Simulation summary

According to r²SCAN + Boltzmann transport with a constant mean free path, chromium tetraboride (CrB4) (No. 71) (r2SCAN-optimized geometry with lattice parameters a < b < c) (remark: this method missed its lab check; the lattice has imaginary phonons at 295 K in one or more functionals; the bands' parts of the mean Hall coefficient nearly cancel, so unequal scattering could change even its sign; so anisotropic that a polycrystal's value can lie far from the mean) has an apparent carrier density from the size of the mean Hall coefficient at 295 K of 1.03 ×10²² cm⁻³ and a Hall mobility at 295 K per nm of mean free path of 1.61 cm²/(V s).

According to B3LYP-D4/C-PCM with 12 explicit outer waters, [Sb(HO2)3(OH)3]− in water (octahedral, singlet, ligand bound by 3 O, protonated at O ×3; ligand, in any protonation state: peroxide) has a mean bond length from Sb to the ligand's O of 2.076 Å, a mean bond length from Sb to hydroxide of 1.999 Å, a number of hydrogen bonds donated to the outer waters of 5 and a number of hydrogen bonds accepted from the outer waters of 9.

At the DFT-r2SCAN level, AlN with 16.7% cation-site B doping in the layered-hexagonal (h-BN-type) phase, layers held planar (epitaxial constraint: wurtzite-phase (0001), biaxial strain -3%, single quasirandom configuration, Al40B8N48) (remark: not checked against measurements) shows an energy relative to the wurtzite film of 456.6 meV per formula unit.

According to LDA on r²SCAN+rVV10 geometries, a shorted capacitor of polar (Pca21) ZrO2 (111) between Mo-ended MoN(0001) electrodes (6 cation planes thick, NiAs-type MoN strained to fit the film, abrupt single-domain model, polarization counted from cubic fluorite) (remark: not checked against measurements; the film became distorted at an interface) has an out-of-plane electric field in the film (negative if it opposes the polarization) of -1.2 MV/cm.